First-principles data

Crystal & System & Method & Remark & Eth (thermochemical, 0 K) [eV] \\
\hline
gas-phase dissociative ionization e⁻ + CH3C≡CH → CH2C≡CH⁺ + H + 2 e⁻ & parent molecule: propyne & PBE0-D3(BJ)//ωB97X-D3(BJ) & - & 12.45 \\
the gas-phase dissociative ionization e⁻ + Zn(NEtMe)2 → Zn(NEtMe) + NEtMe⁺ (rearranged) + 2 e⁻ & - & ωB97M-V//ωB97X-D3(BJ) & not checked against measurements & 8.24 \\
dissociative electron attachment to gas-phase SbF2Cl yielding F⁻ and SbFCl & - & ωB97M-V//ωB97X-D3(BJ) & not checked against measurements & 1.43 \\
gas-phase dissociative ionization e⁻ + V(O)Me → VO⁺ + CH3 + 2 e⁻ & - & ωB97M-V//ωB97X-D3(BJ) & not checked against measurements & 9.61 \\
the gas-phase dissociative ionization e⁻ + AuMe(C2H4) → AuMe + C2H4⁺ + 2 e⁻ & - & PBE0-D3(BJ)//ωB97X-D3(BJ) & not checked against measurements & 11.47 \\
gas-phase ion-pair formation e⁻ + Ru(allyl)Br → RuBr⁻ + allyl⁺ + e⁻ & - & ωB97M-V//ωB97X-D3(BJ) & not checked against measurements & 9.62 \\
the gas-phase ion-pair formation e⁻ + GaF2Cl → GaFCl⁺ + F⁻ + e⁻ & - & CCSD(T)//ωB97X-D3(BJ) & not checked against measurements & 10.55 \\
electron-impact fragmentation of MoO2(OH) gas into the positive ion MoO2⁺ and the negative ion OH⁻ & - & r2SCAN-D4//ωB97X-D3(BJ) & not checked against measurements & 11.89 \\
gas-phase negative ion formation via e⁻ + MoHCl2 → MoCl2⁻ + H & - & CCSD(T)//ωB97X-D3(BJ) & not checked against measurements & 0.01 \\
the gas-phase dissociative electron attachment e⁻ + In(NCO)3 → In(NCO)2⁻ + NCO & - & PBE0-D3(BJ)//ωB97X-D3(BJ) & not checked against measurements & 0.00 \\
dissociative ionization of gas-phase NH2Br by electron impact to give NHBr⁺ + H + 2e⁻ & - & ωB97M-V//ωB97X-D3(BJ) & not checked against measurements; a ground state's spin is unsure & 14.12 \\
dissociative ionization of gaseous CH2FCHF into CH2FCF + H⁺ + 2 e⁻ by electron impact & parent molecule: 1,2-difluoroethyl radical & B2GP-PLYP-D3(BJ)//ωB97X-D3(BJ) & not checked against measurements & 17.46 \\